Calculated properties

Task: estimate the HSE06 hybrid DFT result for 9R-BaRuO3 in R-3m (+0.8% uniaxial strain along [0001]).
Answer: computed band gap 0.00 eV

Q: What does HSE06 hybrid DFT give for tetragonal YV₂Ga₂ in I4/mmm?
A: The computed band gap is 0.00 eV.